Computed values

| Formula | Symmetry | Case | Theory | Remark | Result |
|---|---|---|---|---|---|
| TlHClBr | Cm | - | optB88-vdW | - | me* 0.55 m_e |
| niobium rhodium arsenide NbRhAs₂ | Pnma | - | MACE-MPA-0 (machine-learned potential) | - | enthalpy of formation -0.55 eV atom⁻¹ |
| Hf2S3Se | Pm | sheet, 2 layers | optB88-vdW | doubtful | electron affinity 5.32 eV |
| In₂AlPAs₂ | I4̄m2 | - | GGA-PBEsol | - | minimum optical phonon frequency ω_min at the Γ point (imaginary modes negative) 56.97 cm⁻¹ |
| cesium gallium bromide CsGaBr₄ | Pnma | (100) slab, 6.1-Å-thick slab | HSE12 | - | theoretical min. direct gap 5.582 eV |
| HgSbAs | R3m | (112̄0) slab, 5.8-Å-thick slab | HSE | doubtful | electron affinity 4.31 eV |
| Fe₂Co₄CGe₂ | I4/mmm | - | PBEsol+DMFT | - | largest screened d-shell local moment in the paramagnetic phase 0.606 μB; largest unscreened (instantaneous) d-shell local moment 1.835 μB; m*/m_band 1.665 |
| ordered Zr₀.₅Ti₀.₅NiGe | R3m | (112̄0) slab, 6.0-Å-thick slab | GGA-PBEsol | - | specific surface energy 2.34 J/m2 |
| In4GaNAs4 | I-4 | (100) surface, 13.6 Å film | HSE | - | electron affinity 4.07 eV |
| MgRh3In2 | P-3m1 | - | r2SCAN+SOC | - | enthalpy of formation -0.60 eV atom⁻¹ |
| FeNi6Ge | P4/mmm | neutral Ni vacancy (next to 4 Fe and 8 Ni), 32-atom cell, from the pure elements | r2SCAN+rVV10 | - | defect formation energy 2.07 eV |
| Au5Ag2 | C2/c | (110) surface, 9.3 Å film | HSE | - | theoretical E_gap 0.00 eV |